Q: What does rev-vdW-DF2 with HSE06 band edges give for a substitutional erbium impurity at the cadmium site (Er_{Cd}) in Cd1 Te1 (each chemical potential set to the energy per atom of the pure element) (remark: the guest's 4f shell is frozen; not checked against measurements)?
A: The formation energy with Fermi level in mid gap is -1.44 eV and the most stable charge with Fermi level in mid gap is 1 e.

Task: estimate the HSE06+D3(BJ) result for H_i near the a-Al2O3/1L-MoS2 interface (0.4 Å into the monolayer MoS2 from interface 2, bonded to 1 S at charge +1, bonded to 1 S at charge -1, Fermi level at the VBM of monolayer MoS2, against H2 molecules) (remark: one site in one model; not checked against measurements).
Answer: formation energy (charge +1) -0.21 eV, formation energy (charge 0) 1.40 eV and formation energy (charge -1) 3.20 eV

Q: What does r2SCAN-D4/SMD//B3LYP-D4 give for the H3O⁺-promoted hydrolysis of the Si–N bond of the Si3N4 model cluster Si(NHSiH3)2(NH2)-NHSiH3 in water (microsolvated by 3 extra waters, 1 mol/L etchant, associative route) (remark: this method missed its lab check)?
A: The Gibbs energy of the third intermediate relative to the separated reactants (adduct, 25 °C) is -19.7 kJ/mol and the Gibbs energy of the fourth intermediate relative to the separated reactants (adduct, 25 °C) is -25.8 kJ/mol.

Q: What does r²SCAN give for an O atom (bonded to 1 In, 1 Ga and 1 Zn; to 1 In, 1 Ga and 2 Zn without the defect; 2.92 Å from the defect) at an O vacancy (charge +2; the missing O was bonded to 1 In, 2 Ga and 1 Zn; nearest metals Ga at 2.1 Å, Ga at 2.3 Å, In at 2.7 Å, Ga at 3.0 Å and Zn at 3.0 Å) in amorphous In-Ga-Zn oxide (In:Ga:Zn = 2:1:1) (remark: such values missed their lab check; a learned potential made the glass; includes a lasting rearrangement of the glass)?
A: The quadrupole coupling C_Q of ¹⁷O is 2.47 MHz and the field-gradient asymmetry η is 0.82.

Task: estimate the HSE result for V_O near the interfaces of a Hf0.5Zr0.5O2/SiO2 bilayer on Si(001) (lower Si(001)/a-SiO2 interface (interface 4), 1.3 Å into the a-SiO2, site bonded to 2 Si) (remark: one site in one model; this method missed its lab check).
Answer: effective correlation energy U (charge +1) -1.15 eV

Task: estimate the r2SCAN+rVV10 result for the band of the antisymmetric deformation of CH3 bonded to Hf (2 modes per cell) at the reacting site after the step O-H* + Hf(MeCp)2Me(OMe) → O-Hf(MeCp)2Me* + MeOH on α-cristobalite SiO2(101) with 4.9 single silanols per nm² (1.6 nm² cell) (remark: such values missed their lab check in r2SCAN+rVV10; the product may have lower forms).
Answer: harmonic wavenumber (intensity-weighted mean) 1444 cm-1 and harmonic wavenumber with D in place of H 1048 cm-1

Task: estimate the GGA-PBEsol result for diffusion of the pair of substitutional S and a vacancy on Sc sites in bulk L12 Al3Sc (remark: not checked against measurements; a path might leave an antisite behind; may depend on the cell's width).
Answer: migration barrier 2.90 eV

Task: estimate the DFT-LDA result for Al-doped wurtzite ZnO with Al on 8.33% of cation sites and charge-compensating vacancies on 4.17% of cation sites (no applied stress, one quasirandom Zn42Al4O48 supercell, single-domain homogeneous reversal by way of the h-BN-type structure) (remark: the same calculation in r2SCAN+rVV10 missed its lab check; real films switch at far lower fields).
Answer: intrinsic coercive field from the path's steepest slope (forward) 17.6 MV/cm and intrinsic coercive field from the path's steepest slope (backward) 16.4 MV/cm

Task: estimate the HSE06 on r2SCAN geometries result for an In atom (bonded to 6 O; 3.00 Å from the defect) at interstitial H (charge -1; as a hydroxyl; nearest metals In at 2.5 Å, In at 2.6 Å, In at 2.7 Å, In at 2.9 Å and In at 3.0 Å) in amorphous In2O3 (remark: such values missed their lab check, which had only other elements; a learned potential made the glass; it may ionize in a larger cell; metals trap two of the electrons, and in HSE06 such forms are almost never as stable as charge +1).
Answer: quadrupole coupling C_Q of ¹¹⁵In 203 MHz

Q: What does BEEF-vdW on rev-vdW-DF2 geometries give for an ordered monolayer of the phosphonic acid C4H11O3P (R-PO(OH)2 → RPO3H* + ½ H2, R = butyl) on bare WC(0001), ending in W (Γ = 4.55 molecules nm⁻², 1/cell) (remark: not checked against measurements)?
A: The reaction energy per molecule (from the uncoated surface and the gas, negative if favourable) is -2.58 eV and the work function of the uncoated surface is 5.09 eV.

Task: estimate the ωB97M-V/C-PCM//B3LYP-D4 result for Si-O bond breaking by HF2⁻ in the water-solvated Si(CH3)(OH)2-OSiH3 cluster model of a low-permittivity organosilicate (microsolvated by 4 extra waters, 1 mol/L etchant, associative route) (remark: this method missed its lab check).
Answer: Gibbs energy of the reactant complex relative to the separated reactants (25 °C) 10.6 kJ/mol, Gibbs energy of the first transition state relative to the separated reactants (Si-F forms, 25 °C) 55.8 kJ/mol, Gibbs energy of the intermediate relative to the separated reactants (adduct, 25 °C) 45.5 kJ/mol, Gibbs energy of the second transition state relative to the separated reactants (Si-O breaks and H transfer, 25 °C) 57.0 kJ/mol and Gibbs energy of the product complex relative to the separated reactants (25 °C) 19.1 kJ/mol

Q: What does harmonic transition-state theory on rev-vdW-DF2 give for SiH(CH3)3* dissociation to Si(CH3)3* + H* on F/Mo(110) with 10.7 F atoms/nm² (1.12 nm² surface supercell) (remark: this method missed its lab check on clean surfaces' barriers; the layer has a lower arrangement that the search missed; the layer rearranges into a higher form than its reference, and a lower one may exist; any barrier to entering the layer is left out; may be too fast, as any rise to the separated fragments isn't counted)?
A: The log10 of the reaction probability per collision from the gas (300 °C, if the layer doesn't block it) is 0.0.

Task: estimate the r²SCAN result for a substitutional bismuth impurity (Bi_{Re}) in hexagonal Re [No. 194].
Answer: Bader charge of Bi 0.12 e, magnetic moment of Bi 0 μB, relaxation volume 7.4 Å³ and shortest Bi-Re distance 2.82 Å

Q: What does HISS give for interstitial Si near the interface of Si4O5N2 on Si(001) (1.2 Å into the Si from interface 1, bonded to 1 N + 1 O + 1 Si at charge +2, bonded to 1 N + 3 Si at charge 0) (remark: one site in one model; the same calculation in HSE06 missed its lab check)?
A: The transition level above valence band of Si (+2/0) is 0.61 eV.

Q: What does RPBE at r2SCAN's lattice give for Hf on Zr's site next to Si on Zr's site in monoclinic ZrO2 [P21/c] (charge 0, C1 symmetry, local vibrational mode: the highest of 3, mainly a stretch of O-Si) (remark: its lab check passed, but had no case like this; the structure may be metastable in r2SCAN)?
A: The harmonic wavenumber is 861 cm-1.

Task: estimate the r²SCAN result for diffusion of interstitial platinum in hexagonal B2 Ti1 [No. 191].
Answer: Bader charge of Pt (at the transition state) -1.07 e, magnetic moment of Pt (at the transition state) 0 μB, relaxation volume (at the transition state) 27.3 Å³, shortest Pt-B distance (at the transition state) 1.98 Å and shortest Pt-Ti distance (at the transition state) 2.12 Å

Task: estimate the transition-state theory on r2SCAN+rVV10 result for one Kr atom in amorphous Al3O3N (at one cell's bottleneck, centred 2 Å from the nearest atom of the undisturbed glass, closest contact Kr to Al 2.44 Å) (remark: not checked against measurements; a learned potential made the glass; bonds of the glass change; what the saddle joins is unconfirmed; the top is approximate, as no saddle converged; uncertain by an order of magnitude or more; a real film may be far more permeable).
Answer: log10 of the permeability in mol/(m s Pa) (that cell's, dilute gas, 25 °C) -117.2, log10 of the permeability in mol/(m s Pa) (that cell's, dilute gas, 200 °C) -79.3 and log10 of the permeability in mol/(m s Pa) (that cell's, dilute gas, 400 °C) -60.1

Task: estimate the LAK on r2SCAN geometries result for an In atom (bonded to 5 O; to 6 O without the defect; 2.94 Å from the defect) at an O vacancy holding two H (charge +2; as one H on metal and a hydroxyl; the missing O was bonded to 2 In and 1 Ga; nearest metals Ga at 1.7 Å, In at 2.3 Å, In at 2.9 Å, In at 3.3 Å and Zn at 3.4 Å) in amorphous In-Ga-Zn oxide (In:Ga:Zn = 3:1:1) (remark: such values missed their lab check, which had only other elements; a learned potential made the glass; includes a lasting rearrangement of the glass; the sign means little, as η is near 1).
Answer: quadrupole coupling C_Q of ¹¹⁵In 182 MHz

Task: estimate the ωB97X-D3(BJ) result for gaseous SbMe2(NiPr2)⁻ (doublet, anion of: (diisopropylamido)dimethylantimony) (remark: the ion is at best metastable).
Answer: highest Hirshfeld spin population on one methyl ligand 0.13 and Hirshfeld spin population on the diisopropylamido ligand 0.26

Task: estimate the RPBE on r2SCAN geometries result for bismuth diffusing by the vacancy mechanism in tetragonal N3 Nb4 [No. 139] (occupying the Nb lattice site, associated with a missing Nb atom) (remark: not checked against measurements; activation energies built on it missed their lab check).
Answer: migration barrier (within the (001) plane) 4.72 eV, upper bound on the migration barrier (in all three dimensions) 4.97 eV and top of the highest hop in which the guest moves (above the lowest guest-vacancy pair) 3.91 eV

Q: What does r2SCAN+rVV10 give for 6-layer WS2 in the AbA CaC AbA BcB CaC AbA stacking sequence (stacking listed bottom to top, anions in uppercase) (remark: not checked against measurements)?
A: The valence band maximum relative to the vacuum above (at Γ) is -5.408 eV, the share of the valence band maximum on layer 1 from the bottom is 0.00 %, the share of the valence band maximum on layer 2 from the bottom is 2 %, the share of the valence band maximum on layer 3 from the bottom is 12 %, the share of the valence band maximum on layer 4 from the bottom is 31 % and the share of the valence band maximum on layer 5 from the bottom is 40 %.

Q: What does B3LYP-D4/C-PCM give for HF2⁻-induced splitting of Si(OH)2F-OSi(OH)3 (SiO2 model cluster) at its Si–O bond under aqueous conditions (no added explicit waters, c(etchant) = 1 mol dm⁻³, via an associative pathway) (remark: this method missed its lab check; with so few waters the barrier may be far off)?
A: The Gibbs energy rise at 25 °C (between the two points that set ωB97M-V's barrier) is 31.0 kJ/mol.

Q: What does r2SCAN with semicore states give for an In atom (bonded to 6 O at 2.15 to 2.32 Å) in amorphous In-Ga-Zn oxide (In:Ga:Zn = 3:2:1) (defect-free, quenched sample 3) (remark: such values missed their lab check, which had only other elements; a learned potential made the glass)?
A: The quadrupole coupling C_Q of ¹¹⁵In is -117 MHz.

Q: What does GGA-PBEsol give for Ca/Zr co-substituted wurtzite AlN with cation-site fractions of 8.33% Ca and 8.33% Zr ((0001) film with εxx = εyy = +3% in the film plane, one Al40Ca4Zr4N48 SQS supercell, all dipoles reversed together via the layered hexagonal structure) (remark: not checked against measurements)?
A: The switching barrier is 144.5 meV per formula unit, the energy of the reversed state relative to the start, with the dopants left in place is 8.4 meV per formula unit and the spontaneous polarization (half the charge switched along c) is 103.0 μC/cm².

Task: estimate the rev-vdW-DF2 result for an ordered monolayer of the carboxylic acid C9H18O2 (R-COOH → RCOO* + ½ H2, R = octyl) on (111) face of bare platinum (Γ = 4.28 molecules nm⁻², 2/cell) (remark: this kind of calculation missed its lab check).
Answer: monolayer thickness (from the uncoated surface's top atom to the molecules', not counting H) 10.9 Å

Q: What does r²SCAN give for an O atom (bonded to 1 In and 3 Zn; 3.13 Å from the defect) at an O vacancy with one H 2.2 Å away (charge -1; as H on metal; the missing O was bonded to 4 Zn; the metals nearest to the vacant site are Zn at 1.6 Å, Zn at 1.6 Å, Zn at 1.9 Å, Zn at 2.3 Å and Zn at 3.4 Å) in non-crystalline In-Zn oxide of metal composition In:Zn = 1:5 (remark: not checked against measurements; a learned potential made the glass; it may ionize in a larger cell; metals trap two of the electrons, and in HSE06 such forms are almost never as stable as charge +1; without the cell's charged background, about 0.2 eV higher per unit of positive charge; with the core hole its sign may differ)?
A: The initial-state O 1s binding-energy shift (relative to its element's mean in the defect-free film) is -0.07 eV and the initial-state O 1s binding-energy shift (relative to the same atom without the defect) is -0.12 eV.

Q: What does HSE give for a substitutional sulfur impurity next to a substitutional beryllium impurity (S_{C}–Be_{C}) in cubic C [No. 227] (charge -1, spin 1/2, about Cs symmetry, nucleus: C with 4 C at 1.54 to 1.56 Å, 2.96 Å from the atom with the most spin)?
A: The isotropic ¹³C hyperfine coupling a is 27.3 MHz, the axial ¹³C hyperfine coupling b (A∥ = a + 2b) is 1.05 MHz, the net spin on the atom (in its Voronoi cell) is 0.011 electrons, the net s spin on the atom (in its PAW sphere) is 0.003 electrons and the net p spin on the atom (in its PAW sphere) is 0.003 electrons.

Q: What does DD-PBE0 on HSE06 geometries give for Cr on Ge's site in rutile GeO2 [P42/mnm] (charge -1, spin 3/2, about D2h symmetry, nucleus: Ge with 6 O at 1.84 to 1.92 Å, 3.43 Å from the atom with the most spin, mean of 4 alike)?
A: The quadrupole coupling eQVzz/h of ⁷³Ge is 24.8 MHz and the net spin on the atom (in its Voronoi cell) is 0.002 electrons.

Task: estimate the DFT-LDA result for an NbOI2-type monolayer of NbOFCl (Cl and F on alternate bridges, with the metals paired across Cl) (relaxed from a polar start) (remark: not checked against measurements; it has no polar well; another form is lower than the polar one).
Answer: valence band maximum relative to the vacuum above -5.803 eV and conduction band minimum relative to the vacuum above -5.372 eV

Task: estimate the r2SCAN ΔSCF result for interstitial hydrogen next to a substitutional oxygen impurity at the carbon site (H_{i}–O_{C}) in 4H-SiC [No. 186] (4H polytype, charge -1, on the C site with 4 Si at 1.89 Å, atom: O with 2 Si at 1.63 to 1.70 Å, part of the defect) (remark: such values missed their lab check).
Answer: core-level O 1s binding-energy shift (relative to O on C's site at charge +2) -3.57 eV, initial-state part of the O 1s shift (relative to O on C's site at charge +2) -4.12 eV and final-state (screening) part of the O 1s shift (relative to O on C's site at charge +2) 0.55 eV

Task: estimate the HSE06 on r2SCAN geometries result for an extra Rh atom in borosilicate glass with four B to 15 Si (charge +3, Fermi level at mid-gap, mean over cells' lowest sites) (remark: not checked against measurements; the glass is a bond-switching model).
Answer: solution energy (against a free Rh atom) 5.56 eV

Q: What does DD-r2SCAN give for a substitutional carbon impurity at the oxygen site (C_{O}) in Mg1 O1 (spin magnetic moments of 1 and 2 μB in charge states +3 and +2, respectively, metastable in charge state +2) (remark: it has rearranged away from the named sites; one charge is never the lowest (negative U); from an extrapolated curve; such barriers missed their lab check, and real ones can be far lower)?
A: The classical capture barrier from the configuration-coordinate curves (electron capture at charge +3) is 0.70 eV.